Computed values

La-decorated O vacancy (2 adjacent Hf replaced with 2 La) in the vicinity of the a-HfO2-on-a-In2O3 interface, 5.4 Å from interface 1 on the amorphous HfO2 side by DFT-HSE06 (remark: one site in one model; this method missed its lab check) -> Fermi level above the amorphous In2O3 VBM at which charge states +2 and 0 have equal formation energy 1.18 eV